Calculated properties

1. V5Cr [P63/mmc]: HSE06 electronic density of states near the Fermi level (within about 0.4 eV) 0.385 states/eV per atom
2. CaBiO3 [R3]: PBEsol+D3(BJ) (remark: doubtful: it includes the strain energy of another functional's geometry) formation enthalpy -2.01 eV per atom
3. Hf6Zr2C3N5 [Cm], Vac_N× defect (site 1 of 5), vs. pure elements, 48 atoms/cell: MACE-MPA-0 (machine-learned potential) energy of formation 3.18 eV
4. Ti6Ir7Al16 [Fm-3m], Ga substituting for Al (13-fold site), 1 in 16: r2SCAN+D3(BJ)-ATM+SOC (remark: doubtful) electronic density of states near the Fermi level (within about 0.4 eV) 0.497 states/eV per atom
5. TaRuSi [P21/m]: HSE06 electronic density of states near the Fermi level (within about 0.4 eV) 0.448 states/eV per atom
6. Y6SiS5 [C2/m], Bi_Y defect (site 1 of 2), site fraction 1/18: PBEsol energy of substitution 4.16 eV
7. TiCoNiAl [F-43m], Pt substituting for Co, 1 in 8: PBEsol electronic density of states near the Fermi level (within about 0.4 eV) 0.870 states/eV per atom, total magnetization of the cell 0.002 Bohr magnetons, maximum local spin moment 0.001 Bohr magnetons
8. AgCu4 [C2/m]: r2SCAN+D3(BJ)-ATM formation enthalpy 0.09 eV per atom